1. Sc₂C (discandium carbide) [P3̄m1, trigonal]: DFT (r2SCAN) ρ 3.13 g/cm3, E_hull (compound itself excluded from the hull) 26 meV/atom, cohesive energy of the solid 5.78 eV per atom, electronic DOS g(E_F) 0.44 per eV per atom
2. MAX-phase GaTi₂N: DFT (r2SCAN) ρ 5.78 g/cm3, E_hull (compound itself excluded from the hull) -41 meV/atom, cohesive energy of the solid 5.57 eV per atom, electronic DOS g(E_F) 0.41 per eV per atom; vs measured: density = 5.75 g/cm³ (hexagonal, from lattice parameters)
3. GaMgY [P6̄2m, hexagonal]: DFT (r2SCAN) ρ 4.50 g/cm3, E_hull (compound itself excluded from the hull) -50 meV/atom, cohesive energy of the solid 3.47 eV per atom, electronic DOS g(E_F) 0.11 per eV per atom
4. Sn₂CuCoSc₂ [P3m1, trigonal]: DFT (r2SCAN) ρ 6.60 g/cm3, E_hull (compound itself excluded from the hull) 41 meV/atom, cohesive energy of the solid 4.37 eV per atom, electronic DOS g(E_F) 0.46 per eV per atom
5. Ga₄Fe [Im3̄m, cubic]: DFT (r2SCAN) ρ 6.53 g/cm3, E_hull (compound itself excluded from the hull) 5 meV/atom, cohesive energy of the solid 3.28 eV per atom, electronic DOS g(E_F) 0.29 per eV per atom
6. In₂SbP [I4̄2d, tetragonal]: r2SCAN+rVV10 ρ 5.35 g/cm3, E_hull (compound itself excluded from the hull) 22 meV/atom, cohesive energy of the solid 3.16 eV per atom
7. chalcopyrite magnesium silicon arsenide: DFT (r2SCAN) ρ 3.59 g/cm3, E_hull (compound itself excluded from the hull) -21 meV/atom, cohesive energy of the solid 3.45 eV per atom
8. ZnWO4 [P2/c]: DFT (r2SCAN) ρ 7.91 g/cm3, E_hull (compound itself excluded from the hull) -54 meV/atom, cohesive energy of the solid 5.61 eV per atom; vs measured: density = 7.87 g/cm³
9. Ga₃Ni₄Mg [Im3̄m, cubic]: DFT (r2SCAN) ρ 7.97 g/cm3, E_hull (compound itself excluded from the hull) 35 meV/atom, cohesive energy of the solid 3.95 eV per atom, electronic DOS g(E_F) 0.47 per eV per atom
10. Al₆Ga₂Co [P6̄2m, hexagonal]: DFT (r2SCAN) ρ 4.25 g/cm3, E_hull (compound itself excluded from the hull) 54 meV/atom, cohesive energy of the solid 3.67 eV per atom, electronic DOS g(E_F) 0.26 per eV per atom
11. Pd₄La₂Ge₃As [P4mm, tetragonal]: DFT (r2SCAN) ρ 8.49 g/cm3, E_hull (compound itself excluded from the hull) 41 meV/atom, cohesive energy of the solid 4.80 eV per atom, electronic DOS g(E_F) 0.44 per eV per atom
12. Ga2GeSe [I-42d]: r2SCAN+rVV10 ρ 5.15 g/cm3, E_hull (compound itself excluded from the hull) -1 meV/atom, cohesive energy of the solid 3.55 eV per atom